First-principles data

Y3Ga2InN6 (space group Cm); MACE-MPA-0 (machine-learned potential); energy of formation -0.76 eV/atom
CoNiAs2 (space group P-3m1); PET-OMat-S (machine-learned potential); energy of formation -0.26 eV/atom
ordered MgSe0.75Te0.25 (space group Cm); SevenNet-l3i5+D3(BJ) (machine-learned potential); energy of formation -1.11 eV/atom
In2Ga2PSb3 (space group Cm); PBEsol; energy of formation -0.09 eV/atom